Simulation summary

HSE06 ΔSCF on r2SCAN+rVV10 geometries run on fluorinated monoclinic HfO2(-111) surface (18.3 F/nm²), C atom (bonded to H and 2 C; one of 4 alike) of intact adsorbed benzotriazole, coverage 0.76 per nm² (remark: its lab check passed, but had no case like this; the surface is metastable, as it has a lower form; a bond of the surface opens) finished: BE(C 1s) relative to E_vac of the surface prior to adsorption (single-line experimental calibration) = 291.75 eV
r2SCAN ΔSCF on r2SCAN+rVV10 geometries run on (0001) face of beta-Si3N4 bearing 6.0 NH2 and 6.0 NH species per square nanometre, C atom (in a molecule with no bond to the surface; bonded to 4 C) of intact adsorbed dicobalt hexacarbonyl tert-butylacetylene, coverage 0.67 per nm² (remark: its lab check passed, but had no case like this) finished: BE(C 1s) relative to E_vac of the surface prior to adsorption (single-line experimental calibration) = 290.28 eV
r2SCAN ΔSCF on r2SCAN+rVV10 geometries run on hydroxylated monoclinic ZrO2(-111), with 4.5 bridging OH per nm², C atom (bonded to 2 F and C, and to O of the surface) of intact adsorbed hexafluorobutadiene, coverage 0.75 per nm² (remark: its lab check passed, but had no case like this) finished: BE(C 1s) relative to E_vac of the surface prior to adsorption (single-line experimental calibration) = 295.54 eV
HSE06 ΔSCF on r2SCAN+rVV10 geometries run on α-cristobalite SiO2(101) with 4.9 single silanols per nm², C atom (in C6H18N3Zr; bonded to 3 H and C; one of 2 alike) of the adsorbed product of the step O-Zr(NEtMe)3* + NH3 → O-Zr(NH2)(NEtMe)2* + HNEtMe (earlier: Zr(NEtMe)4 binds at O-H and loses NEtMe as HNEtMe), coverage 0.61 per nm² (remark: its lab check passed, but had no case like this; the product may have lower forms) finished: BE(C 1s) relative to E_vac of the surface prior to adsorption (single-line experimental calibration) = 289.81 eV